First-principles data

PBEsol predicts that the CaSc2Pt3(101) surface (space group P4/mmm) (12.4-Å-thick slab) has an E_surf of 1.7 J m⁻².
HSE06 gives the PdAuSn(110) surface (space group I4mm) (10.0-Å-thick slab) (remark: doubtful: it includes the strain energy of another functional's geometry) an E_surf of 0.5 J m⁻².
HSE06 gives the ReCr2O6(100) surface (space group P42/mnm) (4.5-Å-thick slab) (remark: doubtful: it includes the strain energy of another functional's geometry) an E_surf of 1.5 J m⁻².
PET-OMat-S (machine-learned potential) predicts that the YScPt2(110) surface (space group Fm-3m) (4.8-Å-thick slab) has an E_surf of 0.9 J m⁻².
PET-OMAD-S (machine-learned potential) gives the TiNb(110) surface (space group P4/mmm) (7.2-Å-thick slab) an E_surf of 1.8 J m⁻².
r²SCAN+SOC gives the (110) surface of MgNbPt2 (space group P4/mmm) (10.1 Å film) (remark: doubtful: it includes the strain energy of another functional's geometry) an E_surf of 2.1 J m⁻².
HSE06 predicts that the In2AlPAs2(10-10) surface (space group P-3m1) (13.4-Å-thick slab) (remark: doubtful: it includes the strain energy of another functional's geometry) has an E_surf of 0.4 J m⁻².
LDA gives the Ag3AsS4(100) surface (space group Pmn21) (11.6-Å-thick slab) (remark: doubtful: it includes the strain energy of another functional's geometry) an E_surf of 0.4 J m⁻².
r²SCAN gives the Au3Ag(100) surface (space group I4/mmm) (6.1-Å-thick slab) an E_surf of 1.1 J m⁻².
HSE06 gives the ZrCoZn(10-10) surface (space group P-62m) (17.6-Å-thick slab) (remark: doubtful: it includes the strain energy of another functional's geometry) an E_surf of 1.9 J m⁻².
r²SCAN gives the SrPt4Ga2(001) surface (space group P42/mnm) (4.0-Å-thick slab) an E_surf of 1.3 J m⁻².
HSE06 predicts that the full-Heusler HfNi2Sn(110) surface (4.4-Å-thick slab) (remark: doubtful: it includes the strain energy of another functional's geometry) has an E_surf of 1.7 J m⁻².
PET-OMat-S (machine-learned potential) predicts that the (110) surface of GeSiC (space group I41md) (14.2 Å film) has an E_surf of 1.3 J m⁻².
HSE06 gives the CdS(11-20) surface (space group R3m) (4.1-Å-thick slab) an E_surf of 0.3 J m⁻².
PBEsol gives the (100) surface of CaAg2SiSe4 (space group I222) (14.1 Å film) (remark: doubtful: the cells may differ in a second way, such as a distortion that only some of them made, so their differences needn't come from the stated change) an E_surf of 0.2 J m⁻².
PBEsol gives the In2ZrTe3(010) surface (space group C2/m) (12.8-Å-thick slab) an E_surf of 0.5 J m⁻².
PET-OMat-S (machine-learned potential) predicts that the (110) surface of PtAu3 (space group Pmmm) (4.6 Å film) has an E_surf of 0.9 J m⁻².
HISS+SOC gives the (110) surface of LaYAgZn (space group P4mm) (5.1 Å film) (remark: doubtful: it includes the strain energy of another functional's geometry) an E_surf of 1.0 J m⁻².
MACE-MPA-0 (machine-learned potential) predicts that the MoCoGa(110) surface (space group F-43m) (9.8-Å-thick slab) has an E_surf of 2.0 J m⁻².
HSE06 predicts that the (010) surface of TiAl5 (space group C2/m) (4.3 Å film) (remark: doubtful: it includes the strain energy of another functional's geometry) has an E_surf of 0.9 J m⁻².
PBEsol gives the MnPt2Sn4(10-11) surface (space group R-3m) (11.1-Å-thick slab) an E_surf of 0.9 J m⁻².
SevenNet-l3i5 (machine-learned potential) predicts that the MoMnIrSi(110) surface (space group F-43m) (4.2-Å-thick slab) has an E_surf of 1.9 J m⁻².
r²SCAN predicts that the SrZnIn2Sn(100) surface (space group I4mm) (9.5-Å-thick slab) has an E_surf of 0.6 J m⁻².
PET-OMat-S (machine-learned potential) gives the Fe2Pt4Ni3(110) surface (space group C2/m) (10.2-Å-thick slab) an E_surf of 2.2 J m⁻².
r²SCAN+SOC gives the Ba3Pd7In2(100) surface (space group C2/m) (4.7-Å-thick slab) (remark: doubtful: it includes the strain energy of another functional's geometry) an E_surf of 0.8 J m⁻².
SG4 gives the Ba2Sr2P2O(100) surface (space group I4/mmm) (9.6-Å-thick slab) (remark: doubtful: it includes the strain energy of another functional's geometry) an E_surf of 0.6 J m⁻².
LDA+SOC gives the Mn5Ga6(001) surface (space group Immm) (5.9-Å-thick slab) (remark: doubtful: it includes the strain energy of another functional's geometry) an E_surf of 2.0 J m⁻².
HSE06 predicts that the FeCoPt(100) surface (space group I4mm) (6.7-Å-thick slab) (remark: doubtful: it includes the strain energy of another functional's geometry) has an E_surf of 2.2 J m⁻².
r²SCAN+D3(BJ)+SOC predicts that the (10-10) surface of Ti2Ge (space group P63/mmc) (11.6 Å film) has an E_surf of 2.6 J m⁻².
r²SCAN predicts that the YAlO3 perovskite(001) surface (10.3-Å-thick slab) has an E_surf of 1.8 J m⁻².
Stillinger-Weber (force field) gives the (100) surface of Cd2SeTe (space group Pmn21) (8.9 Å film) an E_surf of 0.7 J m⁻².
r²SCAN gives the MgNi2Cu3(0001) surface (space group R-3m) (18.8-Å-thick slab) an E_surf of 1.2 J m⁻².